First-principles data

Within RPBE-D3//r2SCAN+rVV10, iPrOH adsorbed on bare β-Ga2O3(010) (coverage 0.73 per nm², intact) (remark: the surface is metastable, as it has a lower form) is found to have an adsorption energy (negative if bound) of -1.67 eV.
Within ωB97M-V/SMD//B3LYP-D4, the aqueous cleavage of the Si-O bond of Si(OSiH3)2Cl-OSiH3 (a cluster model of SiO2) by acid hydrolysis with H3O⁺ (3 further explicit waters, etchant at 1 mol/L, a second alternative to the lowest path found, associative path) (remark: this method missed its lab check; probably too high, as the hydronium must stay beside the bond) is found to have a ΔG‡ at 25 °C (maximum rise in G from the reactants or any prior minimum) of 123.2 kJ/mol.